DFT results

formula & space group & case & method & bulk elastic modulus [GPa] \\
\hline
tetragonal CdIn$_{10}$S$_{16}$ & P-4m2 & no spin & r2SCAN & 61 \\
monoclinic NaCdSbS$_3$ & C2/c & - & r2SCAN & 23 \\
tetragonal TbMn$_2$Ge$_2$ & I4/mmm & - & r2SCAN & 86 \\
trigonal Mg$_3$Nb$_6$O$_{11}$ & P-3m1 & - & r2SCAN+rVV10 & 201 \\
Mg2InN & P63/mmc & - & r2SCAN & 66 \\
Pd5Au3 & C222 & - & r2SCAN & 172 \\
DyFe2Co2B & Cmm2 & - & r2SCAN & 157 \\
SrAgGe & P-6m2 & - & r2SCAN & 47 \\
L10 MnIr & - & - & r2SCAN & 225 \\
YTh3 & C2/m & - & r2SCAN & 50 \\
rhombohedral La$_3$O$_3$S & R-3 & - & r2SCAN & 90 \\
orthorhombic RbCuBr$_2$ & Cmcm & - & r2SCAN+rVV10 & 25 \\
Heusler LiNi2Ge & Fm-3m & - & r2SCAN & 148 \\
monoclinic Cs$_2$SiS$_3$ & C2/m & - & r2SCAN & 16 \\
hexagonal Laves phase HfCr$_2$ & - & - & r2SCAN & 115 \\
orthorhombic Ca$_3$Rh$_2$Bi$_3$ & Cmcm & - & PBEsol & 62 \\
tetragonal Al$_2$IrO$_6$ & P4$_2$/mnm & - & r2SCAN & 244 \\
orthorhombic Zr$_2$TaC$_3$ & Immm & - & r2SCAN & 266 \\
monoclinic YZr$_5$N$_4$ & C2/m & - & r2SCAN & 178 \\
Cu2PSe3 & Imm2 & - & r2SCAN & 64 \\
La6MoO12 & R-3 & - & r2SCAN+rVV10 & 134 \\
monoclinic BiZnVO$_5$ & P2$_1$/c & - & r2SCAN & 73 \\
KBS2 & R-3c & - & r2SCAN & 18 \\
tetragonal Tb$_2$CoGa$_8$ & P4/mmm & - & PBEsol & 88 \\
monoclinic Ba$_2$V$_3$O$_9$ & P2$_1$ & - & r2SCAN+U & 54 \\
trigonal ordered Ba$_{0.5}$Sr$_{0.5}$V$_2$N$_4$ & P-31m & - & r2SCAN & 95 \\
monoclinic La$_8$Nb$_7$VO$_{32}$ & P2 & - & r2SCAN+rVV10 & 119 \\
rhombohedral Lu$_3$Mg$_2$CrS$_8$ & R-3m & - & r2SCAN & 72 \\
cubic V$_2$MoRu & F-43m & - & r2SCAN & 225 \\
antiperovskite Er$_3$TlC & Pm-3m & - & PBEsol & 90 \\
Ca2GeO4 & Pnma & - & r2SCAN & 92 \\
orthorhombic MgRh$_2$Ge$_2$O$_8$ & Imm2 & - & r2SCAN+U & 153 \\